DFT results

RPBE + transition-state theory with a kT/h prefactor predicts that an N dangling bond (backed by two Si) near the interface of Si$_3$N$_4$ on the polar faces of GaN (3.3 Å into the amorphous Si3N4 from interface 2, the N face, (000-1), of GaN against Si3N4, total charge 0, reaction: N• + H2 → N-H + H) (remark: one path at one site in one model; the released atom ends up bonded, not free; more than one step, with one saddle converged; not checked against measurements) has a log10 of the zero-point-corrected forward rate per second (at 125 °C) of 10.6 and a log10 of the zero-point-corrected forward rate per second (at 400 °C) of 11.8. LC-ωPBE + transition-state theory with a kT/h prefactor gives a Si dangling bond with three C back bonds near the interface of SiO$_2$ on 4H-SiC{0001} polar faces (0.8 Å into the 4H-SiC from interface 1, the Si face, (0001), of 4H-SiC against SiO2, total charge 0, reaction: Si• + HCl → Si-Cl + H) (remark: one path at one site in one model; the released atom ends up bonded, not free; an end point may not be fully relaxed; the reactants have a lower arrangement; not checked against measurements) a log10 of the zero-point-corrected forward rate per second (at 125 °C) of -5.9 and a log10 of the zero-point-corrected forward rate per second (at 400 °C) of 2.0.